First-principles data

NH₂/H-terminated AlN(101̄0) (one NH₂ on each top-layer Al, one H on each top-layer N), F atom (in F5W; bonded to W; accepting 2 H bonds from N; one of 4 alike) of reacted WF6 (split into F5H2NW (with NH2 from the slab, on N) and F (on Al)), coverage 1.08 × 10¹⁴ cm⁻² by HSE06 ΔSCF on r2SCAN+rVV10 geometries (remark: its lab check passed, but had no case like this; other products may be lower) -> F 1s core-level binding energy (CLBE, from the surface's pre-adsorption vacuum level, aligned to one measured peak) 689.21 eV
acetylacetone (enol) adsorbed on α-cristobalite SiO2(101) with 4.9 Si-H per nm², 0.61 intact molecules per nm² by RPBE-D3//r2SCAN+rVV10 (remark: not checked against measurements; at best metastable, as a reacted form is lower in r2SCAN+rVV10) -> adsorption energy E_ads (negative = exothermic) -0.40 eV
unsaturated bond on a Ge atom bonded to three other Ge atoms, close to the interface of HfO₂ on Ge(001), 0.7 Å into the Ge from interface 2, the lower (001) face of Ge against HfO2, total charge 0, reaction: Ge• + HF → Ge-F + H by HISS (remark: one path at one site in one model; the released atom ends up bonded, not free; an end point may not be fully relaxed; not checked against measurements) -> EIS relative to neutral DB + HF(g) -0.64 eV, apparent reaction barrier measured from the isolated neutral dangling bond and gaseous HF -0.50 eV
gallium nitride (GaN), gallium-site cadmium adjacent to gallium-site cadmium, M_tot = 3 μ_B at q = +1, M_tot = 2 μ_B at q = 0 by DD-r2SCAN + one-dimensional multiphonon theory with HSE06 coupling (remark: the spin is unsure; from an extrapolated curve; such values missed their lab check badly, and real capture can be far faster) -> σp(T = 300 K) for direct multiphonon capture of a hole at a defect of charge 0 2.5e-14 cm²
an extra Si atom in amorphous TaB2, relaxed from the largest voids, mean over sites by r2SCAN meta-GGA (remark: not checked against measurements; a learned potential made the glass) -> solution energy relative to bulk Si 1.14 eV
clean Mo(110) + 10.7 N/nm², recoil ejection of N from the surface, individual trajectory of nitrogen recoiling perpendicularly outward from 0.33 Å below the slab's highest atom, initial kinetic energy 10.2 eV, 3 N–Mo bonds to the surface, 0 K, 0.84 nm² cell by r2SCAN molecular dynamics -> height of the N atom above its initial position at 47.65 fs 3.51 Å, height of the N atom above its initial position at 61.56 fs 4.01 Å
Os (No. 194), substitutional Au solute on the Os site at the (0001) deformation fault (I2) by r2SCAN meta-GGA (remark: not checked against measurements; the reference site may not be converged) -> segregation energy at the site closest to the fault plane (negative = bound) -0.811 eV
diffusion of the substitutional S–Al-vacancy pair along the Σ3 (111)[11̄0] STGB of CsCl-type RuAl by r2SCAN meta-GGA (remark: not checked against measurements; a path might leave an antisite behind; the defect's lowest form includes an antisite, and might come apart; not relaxed in its magnetic state; a lower path may exist) -> lowest-direction migration energy relative to bulk -1.43 eV, migration barrier in the easiest direction minus the bulk's, plus the segregation energy -2.94 eV